Calculated properties

Within PBE+D3(BJ), a freestanding sheet of GaSe (bilayer, 180° twist, Se on top of Se) is found to have a unit-cell edge length a of 3.773 angstrom, an avg. NN distance r$_{NN}$ of 2.468 angstrom, a thickness excluding van der Waals radii of 13.44 angstrom and a center-to-center interlayer distance of 8.608 angstrom.